Computed values

MoW3Os2Te8 [P1]; CAM-B3LYP (remark: doubtful: it includes the strain energy of another functional's geometry); energy of mixing from Mo2OsTe4 and W2OsTe4 in the P-1 structure: -2.626 meV/atom